Simulation summary

Within r2SCAN+SOC, the (101) face of InNb5 (space group P4/mmm) (9.6 Å slab) is found to have a surface energy of 2.2 J/m².

Within r²SCAN, the (100) face of Sn2RhLa (space group Cmcm) (4.5 Å slab) is found to have a surface energy of 0.9 J/m².

Within PBEsol, the (11-20) face of ZnAu2PtSc4 (space group R-3m) (11.7 Å slab) is found to have a surface energy of 1.3 J/m².

Within vdW-DF2, the (100) face of Zn2AuMg (space group I4/mmm) (10.1 Å slab) (remark: doubtful: it includes the strain energy of another functional's geometry) is found to have a surface energy of 0.8 J/m².

The (100) face of Hf2Ge (space group I4/mcm) (9.8 Å slab) was studied in r²SCAN, where its surface energy equals 2.6 J/m².

The (110) face of ZnCaBa4 (space group P4/mmm) (8.7 Å slab) was studied in PET-OMat-S (machine-learned potential), where its surface energy equals 0.3 J/m².

Within r²SCAN, the (11-20) face of ordered Cd0.5Hg0.5S0.5Se0.5 (space group P3m1) (8.5 Å slab) is found to have a surface energy of 0.3 J/m².

The (101) face of Sn2Rh (space group I4/mcm) (10.6 Å slab) was studied in LDA (remark: doubtful: it includes the strain energy of another functional's geometry), where its surface energy equals 1.2 J/m².

Within HSE06, the (010) face of ordered Hg0.2Zn0.8Se0.2Te0.8 (space group Cm) (8.6 Å slab) is found to have a surface energy of 0.2 J/m².

Within SOGGA, the (11-20) surface of Y2AuCuSi2 (space group P-6m2) (8.3 Å film) (remark: doubtful: it includes the strain energy of another functional's geometry) is found to have a surface energy of 1.7 J/m².

The (100) surface of TaPd3 (space group Pmmn) (6.8 Å film) was studied in rev-vdW-DF2 (remark: doubtful: it includes the strain energy of another functional's geometry), where its surface energy equals 2.1 J/m².

Within HSE06, the (010) face of Ga5NPAs3 (space group Cm) (3.8 Å slab) is found to have a surface energy of 0.5 J/m².